Simulation summary

compound & space group & system & functional & remark & result \\
\hline
ZnO & - & Pt-for-Zn substitution, charge -1, 1 unpaired electron, Pt relaxed off the site, no free-carrier scattering, 1e20 defects/cm³ & HSE06 (partly with r2SCAN force constants) + T-matrix and Boltzmann transport & the same calculation in r2SCAN missed its lab check on dopants that give free carriers; leaves out scattering by the defect's spin or reorientation; the longest shear waves are probably too slow & mean phonon-defect scattering rate from the mass change alone (0.5 THz) 0.046 ns⁻¹; mean phonon-defect scattering rate from the mass change alone (1 THz) 0.90 ns⁻¹ \\
cubic BAs & F4̄3m & Ni-for-B substitution, charge +1, no free-carrier scattering, 1e20 defects/cm³ & r2SCAN + T-matrix and Boltzmann transport & this method missed its lab check on dopants that give free carriers; rough, as its electronic state depends on the k-points & mean phonon-defect scattering rate from the mass change alone (1.5 THz) 0.10 ns⁻¹; mean phonon-defect scattering rate from the mass change alone (2 THz) 0.36 ns⁻¹; mean phonon-defect scattering rate from the mass change alone (3 THz) 2.8 ns⁻¹; mean phonon-defect scattering rate from the mass change alone (4 THz) 20 ns⁻¹; mean phonon-defect scattering rate from the mass change alone (6 THz) 18 ns⁻¹; mean phonon-defect scattering rate from the mass change alone (8 THz) 8.5 ns⁻¹ \\
Si & - & Mn at a substitutional site, charge +1, 2 unpaired electrons, no free-carrier scattering, 1e20 defects/cm³ & r2SCAN + T-matrix and Boltzmann transport & this method missed its lab check on dopants that give free carriers; leaves out scattering by the defect's spin or reorientation & mean phonon-defect scattering rate from the mass change alone (1 THz) 0.025 ns⁻¹; mean phonon-defect scattering rate from the mass change alone (1.5 THz) 0.15 ns⁻¹; mean phonon-defect scattering rate from the mass change alone (2 THz) 0.57 ns⁻¹; mean phonon-defect scattering rate from the mass change alone (3 THz) 7.3 ns⁻¹; mean phonon-defect scattering rate from the mass change alone (4 THz) 40 ns⁻¹; mean phonon-defect scattering rate from the mass change alone (6 THz) 23 ns⁻¹ \\
InN & - & Ti-for-In substitution, charge +1, no free-carrier scattering, 1e20 defects/cm³ & PBEsol (partly with r2SCAN force constants) + T-matrix and Boltzmann transport & the same calculation in r2SCAN missed its lab check on dopants that give free carriers; from a small supercell, whose images affect the defect strongly; the host's gap nearly or wholly closes in this functional & mean phonon-defect scattering rate from the mass change alone (0.5 THz) 0.0072 ns⁻¹; mean phonon-defect scattering rate from the mass change alone (1 THz) 0.11 ns⁻¹; mean phonon-defect scattering rate from the mass change alone (1.5 THz) 0.54 ns⁻¹; mean phonon-defect scattering rate from the mass change alone (2 THz) 1.7 ns⁻¹; mean phonon-defect scattering rate from the mass change alone (3 THz) 16 ns⁻¹; mean phonon-defect scattering rate from the mass change alone (4 THz) 40 ns⁻¹ \\